Computed values

compound & space group & functional & centre of the most intense infrared absorption band [cm-1] & absolute infrared intensity of the most intense band [km/mol] & total infrared intensity [km/mol] & wavenumber of the highest-lying longitudinal polar phonon [cm-1] \\
\hline
orthorhombic Hg$_2$S$_3$Zn & Cmc2$_1$, orthorhombic & r²SCAN & 199 & 592 & 2071 & 315 \\
rhombohedral Ge$_4$SeSnTe$_4$ & R3m, rhombohedral & r2SCAN+rVV10 and r2SCAN & 93 & 6263 & 7479 & 184 \\
monoclinic LiNb$_3$O$_8$ & Cm, monoclinic & r²SCAN & 502 & 4543 & 20953 & 1011 \\
tetragonal I$_4$STl$_6$ & P4/mnc, tetragonal & r2SCAN+rVV10 and r2SCAN & 160 & 544 & 1935 & 203 \\
Cu$_{2}$InBSe$_{4}$ & I$\bar{4}$, tetragonal & r²SCAN & 519 & 766 & 1608 & 531 \\
CaGeO$_3$ perovskite & Pnma, orthorhombic & r²SCAN & 287 & 599 & 4298 & 763 \\
orthorhombic Dy$_2$OS$_2$ & Pnma, orthorhombic & r²SCAN & 189 & 606 & 3338 & 538 \\
trigonal MoS$_2$Se$_4$W$_2$ & P3m1, trigonal & r2SCAN+rVV10 and r2SCAN & 291 & 91.7 & 134 & 425 \\
cubic Li$_2$O & Fm$\bar{3}$m, cubic & r²SCAN & 459 & 1273 & 1273 & 734 \\
monoclinic Ca$_2$LaO$_6$Ru & Pc, monoclinic & r2SCAN and HSE06 & 508 & 1299 & 10854 & 710 \\
K2W2O7 & P21/c & r²SCAN & 714 & 3436 & 12602 & 927 \\
γ-H$_2$Mg & Pbcn, orthorhombic & r²SCAN & 603 & 1054 & 5779 & 1413 \\
monoclinic C$_2$H$_3$MnN$_9$O & P2$_1$/c, monoclinic & r2SCAN+rVV10 and HSE06 & 3181 & 2752 & 10587 & 3370 \\
monoclinic B$_6$Na$_2$O$_{11}$Zn & C2/c, monoclinic & r²SCAN & 1002 & 1675 & 15418 & 1545 \\
Sr2MnSn2O8 & C2/m & r2SCAN+U and HSE06 & 441 & 2561 & 8729 & 671 \\
monoclinic AlCa$_2$MoO$_6$ & P2$_1$/c, monoclinic & r2SCAN+U and HSE06 & 334 & 1421 & 11834 & 809 \\
triclinic PS$_2$Se$_2$Y & P$\bar{1}$, triclinic & r2SCAN+rVV10 and r2SCAN & 510 & 378 & 1628 & 547 \\
BaTa2F12 & P1 & r²SCAN & 484 & 475 & 3857 & 720 \\
triclinic AgF$_6$Zr & P$\bar{1}$, triclinic & r2SCAN and HSE06 & 453 & 967 & 3267 & 646 \\
SrCa3Se4 & Cmmm & r2SCAN+rVV10 and r2SCAN & 172 & 612 & 2184 & 262 \\
rhombohedral Ba$_2$ClN & R$\bar{3}$m, rhombohedral & r2SCAN+rVV10 and r2SCAN & 155 & 1507 & 3016 & 421 \\
cotunnite (PbCl2) & Pnma & r2SCAN+rVV10 and r2SCAN & 71 & 246 & 715 & 226 \\
MoOF & P3m1 & r2SCAN+U+rVV10 and HSE06 & 509 & 822 & 1519 & 648 \\
tetragonal BrLuO & P4/nmm, tetragonal & r2SCAN+rVV10 and r2SCAN & 397 & 1074 & 1458 & 599 \\